First-principles data

formula & space group & case & theory & remark & result \\
\hline
HfTiNi2Cu2In2 & P-4m2 & P-4m2 order with 67% unlike pairs & PBEsol & - & V/N 15.1 Å³/atom \\
ordered Mg$_2$Si$_{0.5}$Ge$_{0.5}$O$_4$ & F$\bar{4}$3m, cubic & (001)-plane biaxial strain: -0.75% & TPSS & - & calculated direct band gap 4.274 eV \\
SnPt2S2Se4 & Cm & - & M06-SX & - & calculated band gap 1.47 eV \\
HfMn$_3$Zr$_2$ & P$\bar{3}$m1, trigonal & spin-unpolarized & r2SCAN & doubtful: the average over energy may be far from the value at the Fermi level itself, and can even change the other way & mean density of states in a window of roughly ±0.4 eV centred on E$_F$ 1.447 states/eV per atom \\